cubic InPd2Gd in Fm-3m, #225, (110) surface plane, 7.1 Å thick film by HISS -> near-Fermi-level density of states (DOS, window half-width ≈ 0.2 eV) 0.469 states/eV per atom, DOS spin polarization near EF -12.83 %, max. atomic spin moment ms 7.153 Bohr magnetons
MgSc4Al5 in P4/mmm by MVS -> near-Fermi-level density of states (DOS, window half-width ≈ 0.2 eV) 0.457 states/eV per atom
monoclinic Cu3NiPt2 in C2/m, #12, (100) surface plane, 11.7 Å thick film by r2SCAN (remark: doubtful: the average over energy may be far from the value at the Fermi level itself, and can even change the other way) -> near-Fermi-level density of states (DOS, window half-width ≈ 0.2 eV) 0.634 states/eV per atom
PdSe in P42/mmc, (101) surface, 12.7 Å film by r²SCAN+SOC -> near-Fermi-level density of states (DOS, window half-width ≈ 0.2 eV) 0.153 states/eV per atom
trigonal ordered Ba0.5Sr0.5 in P-3m1, #164 by WC -> near-Fermi-level density of states (DOS, window half-width ≈ 0.2 eV) 1.627 states/eV per atom, average vF 1.910 10⁵ m/s
tetragonal Nb2HfCN2 in I4mm, #107 by r2SCAN -> near-Fermi-level density of states (DOS, window half-width ≈ 0.2 eV) 0.284 states/eV per atom
monoclinic Mo3Ti4 in C2/m, #12 by r²SCAN+SOC -> near-Fermi-level density of states (DOS, window half-width ≈ 0.2 eV) 1.223 states/eV per atom
tetragonal ZnAgAu2 in P4/mmm, #123, (110) surface plane, 6.3 Å thick film by r²SCAN+SOC (remark: doubtful) -> near-Fermi-level density of states (DOS, window half-width ≈ 0.2 eV) 0.261 states/eV per atom
tetragonal Sn2Pd4La in P42/mnm, #136, (001) surface plane, 8.5 Å thick film by PBEsol -> near-Fermi-level density of states (DOS, window half-width ≈ 0.2 eV) 0.675 states/eV per atom
Ir2PdSi2 in P4/mbm, (100) surface, 7.0 Å film by HSEsol+SOC -> near-Fermi-level density of states (DOS, window half-width ≈ 0.2 eV) 0.359 states/eV per atom
FrAgF5 in C2/m, (100) surface, 13.3 Å film by OFR2 -> near-Fermi-level density of states (DOS, window half-width ≈ 0.2 eV) 0.075 states/eV per atom
tetragonal SnTe3 in P4/nmm, #129 by MS-PBEl -> near-Fermi-level density of states (DOS, window half-width ≈ 0.2 eV) 0.433 states/eV per atom